{"formula": "orthorhombic Nb₅Sn", "sg": "Cmmm", "xc": "Eliashberg theory (on r²SCAN's linear response, with PBEsol's spin-orbit correction)", "r2SCAN superconducting coherence length in the clean limit, including any spin-orbit correction [nm]": 61, "electron–phonon coupling constant times mean square phonon energy (r2SCAN, including any spin–orbit correction) [meV²]": 229, "r2SCAN logarithmically averaged phonon energy ħω_log, with the spin-orbit coupling correction if any [meV]": 15.5}
{"formula": "tetragonal La₃Cu₂", "sg": "I4/mmm", "xc": "r²SCAN", "shear modulus μ [GPa]": 20, "Young modulus [GPa]": 52}
{"formula": "rhombohedral Sr₆BiAl(BO₃)₆", "sg": "R3̄", "xc": "a fit to the RPA's screening (on r²SCAN's bands)", "inverse screening length μ [Å⁻¹]": 1.42}
{"formula": "orthorhombic Zn₂NI", "sg": "Pnma", "xc": "r²SCAN+rVV10", "calculated density [g/cm^3]": 5.78, "energy relative to competing phases [meV atom⁻¹]": -55, "cohesive energy of the solid [eV per atom]": 2.74}
{"formula": "pyrite-type ZnSe2", "sg": "Pa-3", "xc": "HSEsol", "net magnetization [μB per atom]": 0.00}
{"formula": "(101̄)-oriented monoclinic Zr₅N₆ surface", "sg": "C2/m", "xc": "r²SCAN", "surface energy per unit area [J/m2]": 1.32}
{"formula": "monoclinic Ho₅SiS₅", "sg": "C2/m", "xc": "r²SCAN", "remark": "4f levels left out", "calculated bandgap energy [eV]": 0.00}
{"formula": "Ba3Sb2P", "sg": "P-62m", "xc": "perturbation theory (r²SCAN)", "ε_inf specified in the AMSET settings": 8.2}